Calculated properties

monoclinic IrTe5 (space group C2/m, no. 12) by DFT-LDA (remark: doubtful: it includes the strain energy of another functional's geometry) => E_f -0.04 eV per atom
monazite-type CaSeO4 by SevenNet-0 (machine-learned potential) => E_f -1.67 eV per atom [lab value: CaSeO4 (phase not stated): formation enthalpy -265.25 kcal/mol (298 K)]
monoclinic Mg2Zn8Se8TeS (space group C2, no. 5) by DFT (PBEsol) (remark: doubtful: it relaxed to a cell whose proportions differ from the given one's by over 8%) => E_f -0.75 eV per atom
monoclinic InNbO4 (space group P2/c, no. 13) by DFT (r2SCAN) => E_f -2.56 eV per atom